Relaxed structures from a DFT study of interstitial Ru at the perfect screw dislocation in Si (Fd-3m)

They can include metastable forms and reference structures, such as a clean host or a free molecule. Learned potentials proposed many of the starting structures, and made any amorphous part.

The defect in the dipole's cell (RuSi576, charge -1, net moment 0.8 μB), relaxed in r2SCAN:
577
Lattice="20.3435 -18.8596 1.9249 19.8426 18.8596 -1.9245 0 0 15.3992" pbc="T T T"
Si 28.885 9.824 -0.949
Si 13.284 8.965 -0.696
Si 26.652 9.082 -0.724
Si 13.278 6.609 -0.628
Si 15.505 9.767 -0.554
Si 24.411 13.014 -0.573
Si 17.764 5.873 -0.461
Si 24.433 5.93 -0.523
Si 19.974 9.038 -0.493
Si 22.195 9.846 -0.532
Si 15.507 12.123 -0.524
Si 22.19 12.204 -0.485
Si 19.981 6.681 -0.448
Si 17.724 12.93 -0.448
Si 17.793 3.52 -0.318
Si 17.705 15.285 -0.318
Si 19.914 16.104 -0.294
Si 13.571 -0.453 0.05
Si 15.736 0.363 -0.028
Si 39.059 0.383 0.006
Si 19.849 18.456 -0.046
Si 5.594 0.446 0.081
Si 24.66 -3.504 0.392
Si 13.505 -2.811 0.361
Si 5.482 2.789 0.359
Si 34.475 3.452 0.376
Si 26.881 -2.688 0.538
Si 28.858 0.5 0.463
Si 11.319 -3.698 0.646
Si 7.715 3.51 0.608
Si 11.305 -6.017 0.721
Si 32.23 2.722 0.658
Si 7.709 5.885 0.702
Si 29.147 -6.662 0.833
Si 29.993 6.678 0.88
Si 30.01 9.037 0.932
Si 9.052 -6.678 1.048
Si 9.925 6.653 1.048
Si 9.926 9.018 0.965
Si 31.361 -5.878 1.165
Si 27.745 5.991 1.185
Si 12.161 9.767 1.181
Si 25.542 9.859 1.246
Si 31.361 -3.492 1.261
Si 27.684 3.661 1.313
Si 14.411 5.841 1.342
Si 25.543 12.221 1.303
Si 6.763 -2.66 1.378
Si 12.205 2.677 1.351
Si 16.633 6.64 1.439
Si 23.319 6.709 1.413
Si 16.629 8.996 1.386
Si 23.317 9.067 1.376
Si 18.848 9.803 1.431
Si 14.381 12.918 1.381
Si 4.545 -3.483 1.5
Si 33.595 -2.778 1.509
Si 14.427 3.484 1.493
Si 21.102 5.902 1.486
Si 18.842 12.158 1.471
Si 21.058 12.968 1.463
Si 10.286 -0.547 1.604
Si 18.917 2.733 1.64
Si 25.515 2.787 1.572
Si 21.127 3.546 1.621
Si 21.032 15.322 1.601
Si 25.518 0.424 1.849
Si 23.348 -0.387 1.921
Si 33.52 -0.419 1.855
Si 2.195 0.417 1.905
Si 12.406 0.354 1.884
Si 18.991 0.383 1.904
Si 35.741 0.367 1.926
Si 16.784 -0.432 1.955
Si 6.674 -0.336 2.028
Si 19.151 -16.125 2.183
Si 21.362 -15.306 2.202
Si 21.284 -3.542 2.207
Si 16.834 -2.785 2.186
Si 21.342 -12.951 2.333
Si 19.088 -6.702 2.338
Si 21.307 -5.896 2.347
Si 14.621 -3.589 2.291
Si 23.496 -2.729 2.252
Si 35.639 2.71 2.255
Si 4.356 3.577 2.284
Si 16.864 -12.226 2.374
Si 23.561 -12.147 2.407
Si 16.868 -9.865 2.425
Si 23.564 -9.789 2.439
Si 19.091 -9.06 2.381
Si 14.63 -5.944 2.422
Si 14.636 -13.037 2.468
Si 25.793 -6.626 2.51
Si 10.155 -2.77 2.514
Si 12.407 -9.089 2.629
Si 25.785 -8.982 2.575
Si 12.413 -6.74 2.633
Si 28.045 -3.487 2.579
Si 31.134 3.56 2.648
Si 28.03 -5.856 2.698
Si 8.813 2.869 2.654
Si 31.134 5.901 2.748
Si 28.779 0.539 2.921
Si 8.709 0.563 2.931
Si 28.887 9.838 2.912
Si 7.933 -5.86 3.038
Si 11.058 5.849 3.039
Si 32.507 -6.738 3.089
Si 28.898 2.865 3.125
Si 26.656 9.08 3.15
Si 7.946 -3.493 3.155
Si 30.253 -2.755 3.215
Si 11.061 3.483 3.183
Si 13.284 6.631 3.224
Si 26.651 6.724 3.165
Si 13.28 8.992 3.152
Si 24.43 5.933 3.338
Si 15.505 9.777 3.29
Si 22.192 9.839 3.315
Si 15.501 12.134 3.316
Si 24.409 13.003 3.266
Si 34.713 -3.582 3.431
Si 17.758 5.863 3.386
Si 19.976 6.674 3.399
Si 19.972 9.03 3.354
Si 22.188 12.196 3.362
Si 17.72 12.937 3.4
Si 36.929 -2.784 3.545
Si 3.397 -2.716 3.481
Si 15.565 2.696 3.475
Si 17.782 3.508 3.527
Si 24.426 3.578 3.487
Si 17.699 15.293 3.531
Si 22.226 2.765 3.578
Si 19.909 16.108 3.558
Si 3.241 -0.377 3.82
Si 36.894 -0.432 3.797
Si 26.743 -0.343 3.761
Si 15.608 0.355 3.83
Si 22.29 0.414 3.831
Si 39.093 0.387 3.84
Si 19.841 18.457 3.832
Si 13.383 -0.459 3.932
Si 20.102 -0.405 3.858
Si 5.406 0.44 3.898
Si 32.491 0.388 3.878
Si 22.49 -16.093 4.1
Si 18.018 -15.343 4.135
Si 17.953 -3.57 4.126
Si 20.165 -2.756 4.103
Si 24.638 -3.493 4.242
Si 13.492 -2.803 4.21
Si 30.39 -0.551 4.187
Si 5.47 2.797 4.208
Si 17.998 -12.988 4.276
Si 24.683 -12.93 4.334
Si 20.219 -12.18 4.266
Si 20.216 -9.823 4.308
Si 22.439 -9.019 4.349
Si 15.755 -6.725 4.334
Si 22.437 -6.661 4.297
Si 17.973 -5.924 4.257
Si 34.516 3.492 4.255
Si 13.532 -12.234 4.444
Si 15.754 -9.081 4.367
Si 24.659 -5.854 4.392
Si 26.856 -2.673 4.363
Si 32.29 2.705 4.439
Si 26.907 -12.15 4.504
Si 13.536 -9.882 4.507
Si 26.91 -9.795 4.516
Si 11.259 -3.523 4.46
Si 7.655 3.684 4.493
Si 11.264 -5.898 4.558
Si 7.668 6.003 4.566
Si 29.149 -6.686 4.685
Si 30.001 6.685 4.724
Si 29.14 -9.045 4.761
Si 9.93 9.021 4.816
Si 30.01 9.04 4.786
Si 9.047 -6.66 4.907
Si 9.921 6.663 4.892
Si 31.403 -6.022 5.005
Si 27.789 5.902 5.046
Si 31.417 -3.701 5.07
Si 27.796 3.53 5.147
Si 12.163 9.761 5.055
Si 25.528 9.878 5.094
Si 6.773 -2.691 5.198
Si 12.215 2.648 5.228
Si 14.409 5.828 5.189
Si 16.629 8.992 5.229
Si 23.31 9.07 5.228
Si 25.529 12.231 5.157
Si 14.388 12.905 5.238
Si 4.552 -3.5 5.338
Si 14.435 3.467 5.347
Si 21.094 5.906 5.336
Si 16.632 6.635 5.286
Si 23.31 6.713 5.265
Si 18.85 9.802 5.277
Si 18.846 12.159 5.315
Si 21.064 12.972 5.309
Si 33.601 -2.807 5.365
Si 25.569 2.789 5.401
Si 21.042 15.328 5.445
Si 8.69 0.533 5.452
Si 18.902 2.734 5.492
Si 21.109 3.551 5.477
Si 6.57 -0.369 5.733
Si 33.662 -0.447 5.699
Si 18.97 0.382 5.733
Si 25.653 0.441 5.682
Si 16.78 -0.435 5.759
Si 23.44 -0.375 5.77
Si 2.201 0.417 5.805
Si 35.83 0.362 5.771
Si 12.304 0.324 5.878
Si 19.157 -16.123 6.023
Si 21.37 -15.313 6.045
Si 16.827 -2.785 6.027
Si 14.617 -3.593 6.136
Si 21.287 -3.533 6.062
Si 23.501 -2.719 6.111
Si 35.674 2.703 6.107
Si 4.355 3.575 6.137
Si 21.348 -12.957 6.18
Si 16.878 -12.211 6.228
Si 19.096 -9.051 6.234
Si 19.091 -6.695 6.192
Si 21.311 -5.889 6.2
Si 14.657 -13.011 6.331
Si 23.567 -12.155 6.256
Si 16.875 -9.854 6.278
Si 23.562 -9.799 6.287
Si 14.631 -5.947 6.263
Si 25.79 -9.019 6.418
Si 12.407 -6.727 6.437
Si 25.785 -6.657 6.353
Si 28.008 -3.51 6.398
Si 8.819 2.755 6.361
Si 12.403 -9.083 6.453
Si 28.011 -5.875 6.539
Si 10.165 -2.88 6.507
Si 31.122 3.489 6.472
Si 31.131 5.859 6.574
Si 30.373 -0.586 6.686
Si 10.268 -0.574 6.782
Si 28.885 9.831 6.76
Si 7.916 -5.856 6.897
Si 30.259 -2.899 6.915
Si 11.04 5.843 6.883
Si 32.513 -6.749 6.981
Si 7.916 -3.492 7.034
Si 11.028 3.476 7.005
Si 26.646 6.735 6.971
Si 13.287 8.955 7
Si 26.652 9.084 6.975
Si 28.906 2.773 7.081
Si 13.279 6.603 7.07
Si 15.508 9.758 7.138
Si 24.409 13.018 7.124
Si 17.762 5.874 7.239
Si 24.433 5.932 7.179
Si 19.972 9.039 7.206
Si 22.192 9.848 7.167
Si 15.512 12.112 7.161
Si 22.188 12.206 7.215
Si 17.726 12.927 7.248
Si 34.719 -3.601 7.282
Si 3.415 -2.715 7.321
Si 15.58 2.705 7.337
Si 24.451 3.577 7.319
Si 19.979 6.682 7.253
Si 36.927 -2.789 7.401
Si 22.239 2.768 7.414
Si 17.79 3.521 7.386
Si 17.708 15.282 7.376
Si 19.916 16.103 7.403
Si 32.405 0.314 7.587
Si 22.278 0.415 7.647
Si 3.372 -0.373 7.681
Si 20.076 -0.404 7.692
Si 26.651 -0.376 7.706
Si 36.879 -0.441 7.679
Si 15.738 0.364 7.675
Si 39.066 0.384 7.707
Si 19.85 18.454 7.655
Si 13.573 -0.452 7.751
Si 5.595 0.445 7.781
Si 22.489 -16.09 7.957
Si 18.04 -15.338 7.985
Si 17.944 -3.565 7.974
Si 20.156 -2.754 7.952
Si 28.765 0.546 7.956
Si 18.01 -12.985 8.125
Si 20.228 -12.179 8.113
Si 22.435 -6.665 8.147
Si 17.965 -5.921 8.107
Si 24.64 -3.509 8.091
Si 13.507 -2.81 8.062
Si 5.48 2.788 8.058
Si 34.524 3.468 8.091
Si 24.685 -12.93 8.193
Si 20.22 -9.824 8.156
Si 15.75 -9.08 8.218
Si 22.441 -9.021 8.197
Si 15.746 -6.723 8.186
Si 24.658 -5.867 8.237
Si 26.86 -2.703 8.227
Si 32.306 2.642 8.241
Si 13.522 -12.227 8.295
Si 11.32 -3.697 8.347
Si 7.714 3.507 8.307
Si 26.901 -12.133 8.402
Si 13.521 -9.862 8.355
Si 26.906 -9.784 8.393
Si 11.305 -6.015 8.423
Si 7.707 5.881 8.402
Si 29.144 -6.683 8.529
Si 29.142 -9.044 8.612
Si 30.014 6.676 8.564
Si 30.02 9.036 8.632
Si 9.923 6.647 8.748
Si 9.924 9.009 8.665
Si 9.051 -6.672 8.752
Si 31.372 -5.943 8.858
Si 31.376 -3.584 8.923
Si 27.761 6.011 8.879
Si 12.163 9.744 8.883
Si 25.537 9.869 8.938
Si 27.764 3.69 8.969
Si 14.409 5.843 9.045
Si 25.54 12.229 9
Si 6.762 -2.657 9.077
Si 12.203 2.679 9.052
Si 16.632 6.642 9.139
Si 23.318 6.713 9.112
Si 16.627 8.998 9.086
Si 23.315 9.07 9.076
Si 18.847 9.804 9.131
Si 14.391 12.879 9.073
Si 4.544 -3.48 9.198
Si 33.595 -2.825 9.207
Si 25.576 2.798 9.246
Si 14.424 3.486 9.195
Si 21.101 5.905 9.186
Si 18.84 12.159 9.17
Si 21.057 12.969 9.163
Si 10.286 -0.545 9.304
Si 18.919 2.735 9.345
Si 21.131 3.548 9.327
Si 21.03 15.322 9.301
Si 33.491 -0.483 9.52
Si 25.502 0.436 9.549
Si 23.337 -0.38 9.623
Si 35.711 0.345 9.605
Si 2.196 0.417 9.607
Si 12.406 0.356 9.585
Si 18.992 0.385 9.614
Si 16.785 -0.43 9.66
Si 6.674 -0.334 9.729
Si 19.168 -16.123 9.873
Si 21.373 -15.306 9.898
Si 21.282 -3.54 9.909
Si 16.835 -2.783 9.888
Si 35.686 2.692 9.943
Si 21.344 -12.952 10.032
Si 19.089 -6.7 10.038
Si 21.307 -5.894 10.048
Si 14.623 -3.587 9.992
Si 23.493 -2.723 9.954
Si 4.355 3.575 9.985
Si 16.878 -12.221 10.075
Si 23.562 -12.15 10.107
Si 16.873 -9.862 10.126
Si 23.561 -9.793 10.138
Si 19.095 -9.057 10.081
Si 14.633 -5.942 10.122
Si 14.655 -13.027 10.169
Si 25.785 -6.638 10.207
Si 10.155 -2.767 10.213
Si 12.412 -9.086 10.329
Si 25.781 -8.991 10.274
Si 12.417 -6.737 10.334
Si 28.028 -3.516 10.259
Si 31.175 3.476 10.287
Si 28.02 -5.879 10.391
Si 28.786 0.572 10.443
Si 8.81 2.869 10.355
Si 31.156 5.846 10.411
Si 8.709 0.564 10.632
Si 28.887 9.849 10.6
Si 7.93 -5.851 10.737
Si 11.057 5.849 10.742
Si 32.515 -6.771 10.79
Si 30.256 -2.84 10.833
Si 28.928 2.869 10.808
Si 26.646 6.751 10.844
Si 26.654 9.1 10.839
Si 7.944 -3.486 10.855
Si 11.058 3.483 10.884
Si 13.283 6.632 10.93
Si 13.278 8.993 10.863
Si 24.436 5.938 11.032
Si 15.506 9.773 10.996
Si 22.19 9.841 11.015
Si 15.502 12.128 11.023
Si 24.407 13.004 10.966
Si 34.732 -3.635 11.11
Si 17.756 5.867 11.088
Si 19.975 6.677 11.1
Si 19.97 9.033 11.055
Si 22.187 12.198 11.062
Si 17.72 12.935 11.103
Si 36.931 -2.798 11.24
Si 3.395 -2.716 11.181
Si 15.565 2.698 11.176
Si 17.782 3.512 11.229
Si 24.468 3.582 11.17
Si 17.698 15.29 11.233
Si 22.256 2.769 11.272
Si 19.907 16.106 11.26
Si 26.781 -0.335 11.412
Si 3.241 -0.376 11.521
Si 36.875 -0.445 11.484
Si 15.608 0.357 11.533
Si 22.311 0.419 11.545
Si 39.079 0.379 11.536
Si 19.833 18.456 11.529
Si 13.382 -0.457 11.633
Si 20.116 -0.4 11.566
Si 32.497 0.308 11.567
Si 5.405 0.441 11.599
Si 30.358 -0.625 11.65
Si 22.489 -16.094 11.802
Si 18.048 -15.347 11.828
Si 17.958 -3.567 11.828
Si 20.17 -2.752 11.807
Si 24.649 -3.486 11.937
Si 13.493 -2.801 11.91
Si 5.468 2.798 11.911
Si 34.566 3.477 11.92
Si 18.006 -12.99 11.977
Si 24.681 -12.932 12.035
Si 20.224 -12.18 11.967
Si 20.22 -9.822 12.008
Si 22.442 -9.017 12.049
Si 15.757 -6.725 12.034
Si 22.44 -6.658 11.997
Si 17.975 -5.922 11.958
Si 26.871 -2.665 12.049
Si 13.539 -12.239 12.14
Si 15.757 -9.082 12.067
Si 24.663 -5.85 12.09
Si 32.374 2.655 12.081
Si 26.905 -12.154 12.205
Si 13.538 -9.885 12.206
Si 26.907 -9.801 12.216
Si 11.26 -3.52 12.16
Si 7.654 3.685 12.195
Si 11.265 -5.893 12.257
Si 7.668 6.004 12.268
Si 29.142 -6.696 12.383
Si 30.004 6.691 12.376
Si 29.136 -9.052 12.46
Si 9.928 9.025 12.518
Si 30.014 9.045 12.465
Si 9.047 -6.652 12.602
Si 9.92 6.667 12.594
Si 31.399 -6.044 12.694
Si 31.41 -3.73 12.738
Si 27.783 5.951 12.721
Si 27.825 3.601 12.822
Si 12.158 9.777 12.762
Si 25.528 9.879 12.793
Si 6.771 -2.69 12.899
Si 12.214 2.649 12.928
Si 14.409 5.83 12.893
Si 16.628 8.996 12.936
Si 23.311 9.069 12.926
Si 25.529 12.231 12.856
Si 14.386 12.9 12.948
Si 4.551 -3.499 13.038
Si 33.614 -2.897 13.035
Si 14.434 3.468 13.048
Si 21.096 5.906 13.034
Si 16.631 6.638 12.99
Si 23.313 6.713 12.961
Si 18.85 9.803 12.98
Si 18.845 12.16 13.018
Si 21.064 12.972 13.011
Si 25.606 2.804 13.099
Si 21.041 15.329 13.147
Si 8.69 0.533 13.153
Si 18.91 2.735 13.187
Si 21.121 3.552 13.168
Si 33.656 -0.573 13.377
Si 6.569 -0.367 13.434
Si 18.975 0.384 13.434
Si 25.739 0.458 13.377
Si 16.784 -0.434 13.459
Si 23.501 -0.362 13.473
Si 35.806 0.328 13.464
Si 2.195 0.416 13.505
Si 12.301 0.324 13.578
Si 19.156 -16.131 13.728
Si 21.369 -15.317 13.75
Si 16.829 -2.784 13.727
Si 14.618 -3.591 13.836
Si 21.303 -3.525 13.763
Si 23.523 -2.71 13.812
Si 35.653 2.673 13.805
Si 4.353 3.577 13.841
Si 21.346 -12.961 13.883
Si 16.878 -12.215 13.927
Si 19.099 -9.05 13.934
Si 19.096 -6.692 13.892
Si 21.317 -5.883 13.9
Si 14.658 -13.023 14.027
Si 23.566 -12.156 13.958
Si 16.877 -9.856 13.978
Si 23.562 -9.8 13.988
Si 14.633 -5.945 13.962
Si 12.407 -9.079 14.148
Si 25.79 -9.019 14.118
Si 12.409 -6.723 14.134
Si 25.784 -6.657 14.052
Si 28.005 -3.509 14.094
Si 30.15 -0.667 14.061
Si 8.82 2.756 14.061
Si 31.346 3.625 14.07
Si 28.009 -5.874 14.237
Si 10.164 -2.88 14.206
Si 31.106 5.929 14.26
Si 10.267 -0.574 14.482
Si 7.916 -5.856 14.596
Si 30.272 -2.902 14.585
Si 11.041 5.845 14.584
Si 32.502 -6.726 14.692
Si 7.915 -3.492 14.733
Ru 30.655 1.487 14.69
Si 11.028 3.478 14.705
Si 26.645 6.734 14.672
Si 28.749 2.801 14.819
Si 34.716 -3.608 14.993
Si 3.415 -2.717 15.023
Si 15.582 2.704 15.033
Si 24.454 3.575 15.013
Si 36.923 -2.792 15.104
Si 22.242 2.766 15.107
Si 32.519 0.276 15.278
Si 22.302 0.413 15.339
Si 3.371 -0.374 15.379
Si 20.092 -0.403 15.386
Si 36.871 -0.443 15.378
Si 26.74 -0.349 15.423
Si 20.162 -2.753 15.649
Si 22.484 -16.091 15.662
Si 18.023 -15.355 15.689
Si 17.949 -3.563 15.672
Si 17.999 -12.997 15.827
Si 20.219 -12.186 15.814
Si 22.439 -6.664 15.847
Si 17.968 -5.919 15.806
Si 24.686 -12.928 15.895
Si 20.218 -9.828 15.856
Si 15.753 -9.077 15.917
Si 22.44 -9.022 15.897
Si 15.748 -6.721 15.885
Si 24.663 -5.863 15.938
Si 13.525 -12.217 15.99
Si 26.903 -12.128 16.104
Si 13.524 -9.854 16.053
Si 26.909 -9.776 16.094
Si 29.146 -9.029 16.313
